{"formula": "Ru(0001), with a quarter layer of O in hcp hollows (2×2)", "case": "reaction Hf(NEtMe)4 → C12H31HfN4* + H* (by C-H scission, on the surface's metal atoms; Hf(NEtMe)4 = tetrakis(ethylmethylamido)hafnium), 1.01 nm² cell", "xc": "r²SCAN+rVV10", "remark": "not checked against measurements", "reaction energy (from the separated reactants to the adsorbed products, with the surface annealed) [eV]": -2.95}
{"formula": "wurtzite AlN(0001) capacitor with short-circuited Mo(110) electrodes", "case": "thickness 10 cation planes, bcc-Mo strained in plane to the ferroelectric, atomically sharp interfaces, monodomain", "xc": "TASK on r²SCAN+rVV10 geometries", "remark": "not checked against measurements", "out-of-plane electric field in the film (negative if it opposes the polarization) [MV/cm]": 3.1}